Al3Sc in Pm-3m, jump of one host Al atom into a neighboring Al vacancy, 2.89 Å jump with fractional vector 0.5, 0.5, 0 | RPBE (remark: not checked against measurements) | migration barrier: 0.90 eV
Nb in Im-3m, impurity-diffusion jump of one zinc atom into a neighboring niobium vacancy, 2.86 Å jump with fractional vector 0.5, 0.5, 0.5 | RPBE (remark: not checked against measurements) | migration barrier: 0.64 eV